- triclinic BaVO3 (space group P1): r²SCAN+U net magnetization 0.00 μB per atom
- monoclinic Ba8TiW16O51(TeO3)7 (space group Cm): r2SCAN net magnetization 0.00 μB per atom